Calculated properties

TaC(110)/wz-AlN(0001)/TaC(110) stack in short circuit, 8 cation planes thick, rock-salt TaC strained to fit the film, abrupt single-domain model, at the interface that the polarization points away from
functional: r²SCAN+rVV10
remark: not checked against measurements; an electrode reconstructed
areal density of contacts from the film's N to the electrode's C: 2.4 per nm²
shortest length of contacts from the film's N to the electrode's C: 1.47 Å
mean length of contacts from the film's N to the electrode's C: 1.50 Å
areal density of contacts from the film's N to the electrode's Ta: 12.0 per nm²
shortest length of contacts from the film's N to the electrode's Ta: 2.16 Å
mean length of contacts from the film's N to the electrode's Ta: 2.43 Å